DFT results

With DFT-r2SCAN, we obtain for Th2PbBi (space group R-3m) a density of 10.69 g cm⁻³, an atomisation energy per atom of 4.88 eV/atom and a total DOS at the Fermi energy of 0.542 per eV per atom. With r²SCAN, of the electrons alone, at long wavelengths, we obtain for Be(N3)Br (space group P21/c) a real part of the refractive index of 1.722 and a birefringence δ of 0.284.